DFT (PBEsol) predicts that CuNi [P4/mmm] has an a-axis length of 2.485 angstrom, a c-axis lattice parameter of 10.53 angstrom, a ρ_calc of 9.369 g/cm³ and a mean NN distance of 2.457 angstrom.

r2SCAN meta-GGA gives Sr2ZrSnO6 [I4/m] an a-axis length of 5.742 angstrom, a c-axis lattice parameter of 8.277 angstrom, a ρ_calc of 5.855 g/cm³, a mean NN distance of 2.174 angstrom, a minimum distance from Zr to its nearest neighbors of 2.081 angstrom and a longest Zr–X distance (X = first-shell neighbor) of 2.086 angstrom.

DFT (PBEsol) gives AgAl [Cmmm] an a-axis length of 2.870 angstrom, a b-axis lattice constant of 5.010 angstrom, a c-axis lattice parameter of 4.567 angstrom, a ρ_calc of 6.819 g/cm³ and a mean NN distance of 2.697 angstrom.

DFT (PBEsol) predicts that AlGa3N6Sc2 [P3m1] has an a-axis length of 3.045 angstrom, a c-axis lattice parameter of 14.70 angstrom, a ρ_calc of 5.768 g/cm³, a mean NN distance of 2.124 angstrom, a minimum distance from Ga to its nearest neighbors of 2.117 angstrom and a longest Ga–X distance (X = first-shell neighbor) of 2.153 angstrom.

DFT (PBE) predicts that RuNiCu [Fmm2] has an a-axis length of 2.728 angstrom, a b-axis lattice constant of 4.297 angstrom, a c-axis lattice parameter of 12.88 angstrom, a ρ_calc of 9.825 g/cm³ and a mean NN distance of 2.488 angstrom.

r2SCAN meta-GGA gives CdO2Zn [Cm] (-1.5% (001) biaxial strain) an a-axis length of 12.30 angstrom, a b-axis lattice constant of 3.350 angstrom, a c-axis lattice parameter of 8.319 angstrom, a ρ_calc of 6.282 g/cm³, a mean NN distance of 2.021 angstrom and a minimum distance from O to its nearest neighbors of 1.957 angstrom.

DFT (PBEsol) predicts that N5Nb2Ta2V [Imm2] (at p = 2 GPa) has an a-axis length of 3.043 angstrom, a b-axis lattice constant of 4.299 angstrom, a c-axis lattice parameter of 15.46 angstrom, a ρ_calc of 10.98 g/cm³, a mean NN distance of 2.119 angstrom and a minimum distance from V to its nearest neighbors of 2.013 angstrom.

DFT (PBEsol) predicts that Co2LiO4 [Imma] has an a-axis length of 5.555 angstrom, a b-axis lattice constant of 5.659 angstrom, a c-axis lattice parameter of 7.990 angstrom, a ρ_calc of 4.992 g/cm³ and a mean NN distance of 1.838 angstrom.

DFT (PBE) predicts that BrMoN [Cmmm] (at p = 6 GPa) has an a-axis length of 6.569 angstrom, a b-axis lattice constant of 9.351 angstrom, a c-axis lattice parameter of 3.086 angstrom, a ρ_calc of 6.652 g/cm³, a mean NN distance of 2.174 angstrom and an average distance from the Mo site to its first coordination shell of 2.009 angstrom.

DFT (PBEsol) gives Al2GaIn2N5 [R3m] an a-axis length of 3.277 angstrom, a c-axis lattice parameter of 40.59 angstrom, a ρ_calc of 5.587 g/cm³ and a mean NN distance of 1.944 angstrom.

DFT (PBE) predicts that NbO4Y [P2_1/c] has an a-axis length of 5.877 angstrom, a b-axis lattice constant of 5.000 angstrom, a c-axis lattice parameter of 5.826 angstrom, a ρ_calc of 5.099 g/cm³, a mean NN distance of 2.020 angstrom and a lattice parameter β (conventional cell) of 110.8 deg. In the lab, NbO4Y (C2/c) shows a density of 5.52 g/cm³.

PBE+U predicts that Cd4FeGaO7 [P6_3/mmc] has an a-axis length of 3.443 angstrom and a c-axis lattice parameter of 36.42 angstrom.

DFT (PBEsol) gives Cd2SSe [P3m1] (-3% (0001) biaxial strain) an a-axis length of 4.078 angstrom, a c-axis lattice parameter of 7.055 angstrom, a ρ_calc of 5.489 g/cm³, a mean NN distance of 2.524 angstrom, a minimum distance from Cd to its nearest neighbors of 2.500 angstrom and a longest Cd–X distance (X = first-shell neighbor) of 2.614 angstrom.

DFT (PBEsol) predicts that AlGa6InN8 [P-42m] (-0.5% (001) biaxial strain) has an a-axis length of 4.521 angstrom, a c-axis lattice parameter of 9.123 angstrom, a ρ_calc of 5.985 g/cm³, a mean NN distance of 1.941 angstrom, a minimum distance from N to its nearest neighbors of 1.892 angstrom and a longest N–X distance (X = first-shell neighbor) of 2.113 angstrom.

DFT (PBE) predicts that Cu2PbTiO4 [I-4m2] (at 5 GPa) has an a-axis length of 4.131 angstrom, a c-axis lattice parameter of 11.89 angstrom, a ρ_calc of 7.303 g/cm³, a mean NN distance of 2.079 angstrom, a minimum distance from O to its nearest neighbors of 1.936 angstrom and a longest O–X distance (X = first-shell neighbor) of 2.066 angstrom.

DFT (PBEsol) predicts that Cd3SeTe2 [Imm2] (at p = 2 GPa) has an a-axis length of 4.430 angstrom, a b-axis lattice constant of 13.28 angstrom, a c-axis lattice parameter of 6.232 angstrom, a ρ_calc of 6.083 g/cm³, a mean NN distance of 2.655 angstrom and a minimum distance from Se to its nearest neighbors of 2.599 angstrom.

DFT (PBE) gives AlN2Sc [P3m1] (at p = 9 GPa) an a-axis length of 3.300 angstrom, a c-axis lattice parameter of 5.062 angstrom, a ρ_calc of 3.477 g/cm³, a mean NN distance of 1.923 angstrom, a minimum distance from N to its nearest neighbors of 1.866 angstrom and a longest N–X distance (X = first-shell neighbor) of 2.130 angstrom.

DFT-LDA predicts that BaSrRu2O6 [Imm2] (+2% biaxial strain in the (001) plane) has an a-axis length of 5.618 angstrom, a b-axis lattice constant of 7.938 angstrom, a c-axis lattice parameter of 5.450 angstrom, a ρ_calc of 7.147 g/cm³, a mean NN distance of 2.086 angstrom and a minimum distance from Ru to its nearest neighbors of 1.965 angstrom.

DFT (PBE) predicts that NbNiSi [Pnma] has an a-axis length of 6.248 angstrom, a b-axis lattice constant of 3.689 angstrom and a c-axis lattice parameter of 7.111 angstrom.

DFT (PBEsol) predicts that Sc3AlN4 [Cmmm] has an a-axis length of 6.176 angstrom, a b-axis lattice constant of 8.805 angstrom, a c-axis lattice parameter of 3.099 angstrom, a ρ_calc of 4.294 g/cm³ and a mean NN distance of 2.168 angstrom.

DFT (PBEsol) gives BiFe6Ga [P-6m2] (spin polarization neglected) an a-axis length of 5.235 angstrom, a c-axis lattice parameter of 4.052 angstrom, a ρ_calc of 10.60 g/cm³ and a mean NN distance of 2.441 angstrom.

DFT (PBEsol) gives Co4GeSi3 [P2_1] an a-axis length of 4.428 angstrom, a b-axis lattice constant of 4.431 angstrom, a c-axis lattice parameter of 8.883 angstrom, a ρ_calc of 7.482 g/cm³, a mean NN distance of 2.306 angstrom and a lattice parameter β (conventional cell) of 90.24 deg.

DFT (PBEsol) predicts that Ba2Cu3LaO7 [Pmmm] (-0.8% (001) biaxial strain) has an a-axis length of 3.826 angstrom, a b-axis lattice constant of 3.876 angstrom, a c-axis lattice parameter of 11.71 angstrom, a ρ_calc of 6.851 g/cm³, a mean NN distance of 2.085 angstrom and a minimum distance from O to its nearest neighbors of 1.855 angstrom. In the lab, Ba2Cu3LaO7 (La-123 structure, Pmmm) shows a = 3.923, c = 11.782 Å (X-ray diffraction, on the paper's own axes).

r2SCAN meta-GGA gives N5Nb2TaZr2 [Imm2] (+3% uniaxial deformation along [100]) an a-axis length of 3.257 angstrom, a b-axis lattice constant of 4.448 angstrom, a c-axis lattice parameter of 15.68 angstrom, a ρ_calc of 9.051 g/cm³, a mean NN distance of 2.219 angstrom and a minimum distance from N to its nearest neighbors of 2.194 angstrom.